TaC (space group No. 194), compare: structure by PBE against the same structure → GGA-PBE energy difference, this structure minus the lower one in the trial report 52 meV atom⁻¹
In(OH)3 (space group R3c), compare: structure by PBE against the same structure → GGA-PBE energy difference, this structure minus the lower one in the trial report 49 meV atom⁻¹